DFT-PBEsol predicts that a neutral Y interstitial in Y4AuAl3 [P4/mmm] (32-atom cell, from the pure elements) (remark: doubtful) has a formation energy E_f of 2.53 eV.
DFT-HSE06 gives P replacing O (site 3 of 6) in Cd3In2O6 (cadmium indium oxide) [#160] (5.56% P-doped) a calculated widest DOS gap near the Fermi level EF of 0.880 eV, a calculated HOMO-LUMO energy gap ΔEHL of 0.880 eV, a total magnetization of the cell of 1 μB and a maximum local spin moment of 0.408 μB.
DFT (LDA) gives InAl5P6 (indium aluminum phosphide) [#21] a calculated widest DOS gap near the Fermi level EF of 1.492 eV and a calculated HOMO-LUMO energy gap ΔEHL of 1.492 eV.
optPBE-vdW gives the (100) surface of Zr2Ge [I4/mmm] (7.8 Å film) a vacuum work function of 3.75 eV.
DFT-PBEsol predicts that TaNbNiSi2 (tantalum niobium nickel silicide) [#8] has an atomic volume of 13.9 Å3/atom.
DFT-r2SCAN gives MnCo5Ga6 [Immm] an electronic density of states near the Fermi level (within about 0.4 eV) of 0.455 states/eV per atom, an electron spin polarization in an energy window around EF of -0.25 % and a maximum local spin moment of 3.396 μB.
v2-sregTM gives the (100) surface of Hf3C2O [C2/m] (4.9 Å film) a vacuum work function of 3.13 eV.
DFT-r2SCAN gives a (110) slab of VAlO3 (vanadium aluminum oxide) [#11] (film 10.4 angstroms in thickness) (remark: not the ground state) a surface energy γ of 1.18 J m-2.
vdW-DF-C09 predicts that P replacing O (3-fold site) in a sheet of palladium(II) selenite (sublattice concentration 1/18) (remark: doubtful: it includes the strain energy of another functional's geometry) has a ΔE_sub of 0.32 eV.
LMBJ gives SrAl2S2Se2 [#66] (remark: doubtful) an electron band mass of 0.56 m₀.
rev-vdW-DF2 gives S [C2221] a hole effective mass (harmonic mean over directions) of 1.021 m₀.
DFT-PBEsol gives a (001) surface slab of Mg2Zr2Zn intermetallic (thickness ≈ 10 Å, indices referred to the ordered cell, In substituted for the outermost Mg) a mean nearest-neighbour (NN) spacing of 2.951 angstrom, a thickness between the outermost atoms of 7.925 angstrom and a substituent–host nearest-neighbor distance in the film of 3.077 angstrom.